Computed values

MS-B86bl gives Ba1 Ca1 O6 Ru2 (space group P3m1) (remark: doubtful: it includes the strain energy of another functional's geometry) an E_form of -1.63 eV per atom.